{"formula": "CuZnAuSiTe₄", "sg": "I-4, no. 82", "case": "temperature: 300", "xc": "Boltzmann equation in PET-OMat, on a structure that the potential relaxed and DFT didn't", "MLIP-BTE ⟨κ_lat⟩ at room temperature [W/(m·K)]": 1.03, "κ_L along the highest-κ_L direction (BTE, MLIP, 300 K) [W/(m·K)]": 1.13, "lowest principal lattice thermal conductivity (LTC) at room temperature from a phonon BTE calculation with a machine learning potential (MLP) [W/(m·K)]": 0.82, "κ_ph anisotropy ratio (max/min, 300 K, MLFF + BTE)": 1.37, "mean lattice contribution to the thermal conductivity at room temperature with all elements monoisotopic (Boltzmann equation, machine-learnt potential) [W/(m·K)]": 1.04, "average fractional linewidth Γ/ω at room temperature from the phonon BTE with an ML potential [%]": 5.21}
{"formula": "BeP", "sg": "Pbca", "xc": "r2SCANh", "formation energy per atom [eV atom⁻¹]": -0.26}
{"formula": "titanium tungsten oxide (Ti₅WO₁₃)", "sg": "C2, no. 5", "case": "gap: HSE06, wavelength: 589, thickness: 500", "xc": "r2SCAN with independent particles and HSE06's gap", "polarization anisotropy of the absorption onset [eV]": 0.14, "abs. coeff. (589 nm) [per μm]": 0.00, "theoretical maximum solar cell efficiency for a film 500 nm thick [%]": 0.2, "IPA optical dielectric constant": 5.90, "Abbe value": 16.5}
{"formula": "(100)-oriented Zn₄Si₁₀O₂₃F₂ surface", "sg": "P1, no. 1", "xc": "r2SCAN", "surface energy [J/m2]": 0.97}
{"formula": "Cr4C3N", "sg": "Fmm2", "case": "(012) surface, no spin", "xc": "r2SCAN", "surface energy [J/m2]": 3.53}
{"formula": "La4BiSe3", "sg": "Pm-3m", "xc": "r2SCAN+rVV10", "ΔR between polarizations at 555 nm [points]": 0}
{"formula": "Ca-Sm-Rh compound Ca₅Sm₂Rh", "sg": "P2₁/m, no. 11", "xc": "PBEsol", "compression modulus [GPa]": 22}
{"formula": "Na-Li-Au-Sn compound Na₂LiAu₂Sn₂", "sg": "P-4m2, no. 115", "xc": "r2SCAN", "density [g cm⁻³]": 7.64, "energy relative to the most stable decomposition products [meV/atom]": 78, "cohesive energy per atom [eV atom⁻¹]": 2.79, "total density of states (TDOS) at E_F [per eV per atom]": 0.36}
{"formula": "GaSeCl", "sg": "Pmn2₁, no. 31", "xc": "the Wannier-Mott model (on r2SCAN's masses and permittivity)", "excitonic binding energy E_B from the Mott–Wannier model [eV]": 0.164, "Wannier exciton Bohr radius a_X [Å]": 9.7}
{"formula": "Se₅S", "sg": "P2/c, no. 13", "case": "temperature: 600, bands: hse06, carriers: holes, doping: 19", "xc": "phonons at Γ and the response to a field (r2SCAN)", "low-frequency dielectric constant used as input to AMSET": 7.0, "polar phonon effective energy ħω_eff [meV]": 13}
{"formula": "strontium lanthanum titanium nitride (Sr₃LaTi₄N₈)", "sg": "Pmm2, no. 25", "case": "(001) face", "xc": "r2SCAN", "surface energy [J/m2]": 0.83}
{"formula": "bismuth zirconium titanium oxide (Bi₂ZrTiO₇)", "sg": "P4₁, no. 76", "xc": "r2SCANh", "remark": "without LO-TO splitting", "highest phonon wavenumber at q = 0 (without LO–TO splitting) [cm^-1]": 836}
{"formula": "B20 nickel monosilicide", "xc": "r2SCAN", "net magnetization [μB/atom]": 0.00}
{"formula": "CdSbAs", "sg": "I2₁2₁2₁, no. 24", "case": "temperature: 600, bands: hse06, carriers: holes, doping: 19", "xc": "strained cells' stresses (r2SCAN+rVV10)", "longitudinal elastic modulus (AMSET input) [GPa]": 67}
{"formula": "In₂SeS", "sg": "R3m, no. 160", "case": "donors: 5, acceptors: 5, bias: 0.3", "xc": "HSE06 with spin-orbit coupling", "calculated difference between the lowest direct and fundamental band gaps (E_dir − E_g) [eV]": 0.00, "electron density-of-states effective mass on the n side [m_0]": 0.19}
{"formula": "Ca-Pt-Al compound CaPt₂Al₂", "sg": "I4/mmm, no. 139", "case": "(112) face", "xc": "r2SCAN", "surface energy [J/m2]": 1.30}
{"formula": "yttrium cobalt tin antimonide (YCo₄Sn₃Sb₉)", "sg": "R3, no. 146", "case": "temperature: 300, bands: hse06, carriers: electrons, doping: 19", "xc": "perturbation theory (r2SCAN)", "ion-clamped dielectric constant passed to AMSET": 37.8}
{"formula": "calcium iron nitride (Ca₆FeN₅)", "sg": "C2, no. 5", "case": "(001) face", "xc": "r2SCAN", "surface energy [J/m2]": 0.86}
{"formula": "MgGe4Se5", "sg": "R-3m", "xc": "r2SCAN+rVV10", "formation energy per atom [eV atom⁻¹]": -0.40}
{"formula": "lithium bismuth telluride (LiBiTe₂)", "sg": "Fdd2, no. 43", "xc": "HSE06", "calculated band gap E_g [eV]": 0.88}
{"formula": "Na2PdSn", "sg": "F-43m", "xc": "r2SCAN", "formation energy per atom [eV atom⁻¹]": -0.27}
{"formula": "copper magnesium hafnium oxide (Cu₂MgHfO₄)", "sg": "P2/m, no. 10", "xc": "r2SCAN", "compression modulus [GPa]": 138}
{"formula": "zirconium aluminum carbide (Zr₈Al₄C₁₁)", "sg": "R-3m, no. 166", "xc": "r2SCAN", "shear modulus [GPa]": 156, "modulus of elasticity [GPa]": 376}
{"formula": "bismuth gold oxide (BiAuO₂)", "sg": "P2₁/m, no. 11", "xc": "r2SCAN", "shear modulus [GPa]": 21, "modulus of elasticity [GPa]": 57}
{"formula": "Lu₃Se₂S₂", "sg": "Cmmm, no. 65", "xc": "r2SCAN+rVV10", "unscreened plasma frequency along a [eV]": 3.41, "plasma frequency along the b axis [eV]": 4.18, "plasma frequency ω_p along c [eV]": 4.30, "plasma frequency maximized over polarization directions [eV]": 4.30}
{"formula": "Na-Pd-Tl compound NaPd₃Tl₅", "sg": "C2/m, no. 12", "case": "spin-paired calculation", "xc": "r2SCAN", "average volume per atom [Å³/atom]": 24.2}
{"formula": "gamma-tungsten trioxide", "xc": "r2SCAN", "electronic dielectric constant": 5.32, "lowest zone-centre optical mode frequency [cm^-1]": 36, "ω_max(Γ) with LO–TO splitting [cm^-1]": 1075, "maximum principal-axis Born charge Z* for W [e]": 10.29, "refractive index for light polarised along the slowest principal axis": 2.48, "lab value": "electronic permittivity 5 (300 K)"}
{"formula": "forsterite (Mg2SiO4)", "sg": "Pnma", "xc": "r2SCAN", "net magnetization [μB/atom]": 0.00}
{"formula": "CsRbLuGaO₄", "sg": "I-4, no. 82", "xc": "r2SCANh", "remark": "without LO-TO splitting", "highest phonon wavenumber at q = 0 (without LO–TO splitting) [cm^-1]": 774}
{"formula": "thorium aluminum carbide (ThAl₃C₃)", "sg": "P6₃/mmc, no. 194", "xc": "r2SCAN, for the best-conducting or the mean polarisation", "remark": "above a zero of ε1 at 1.04 eV that is too damped to count", "lowest plasmon excitation energy (polarization-averaged or polarized along the best-conducting direction) [eV]": 16.86}
{"formula": "(10-1)-oriented Si₁₁As₄ surface", "sg": "C2/m, no. 12", "xc": "r2SCAN", "surface energy [J/m2]": 0.99}
{"formula": "barium iridium oxide (Ba₄Ir₆O₁₉)", "sg": "I23, no. 197", "case": "wavelength: 633, thickness: 10", "xc": "r2SCAN", "minimum plasma energy over polarizations [eV]": 0.66, "ω_p,mid/ω_p,max (principal values)": 0.64, "photon-energy span of the optically clear window above the lowest-lying plasmon mode [eV]": 0.09, "reflectance R at λ = 633 nm [%]": 50, "−ε′/ε″ (633 nm)": 1.11, "CIELAB L*": 42}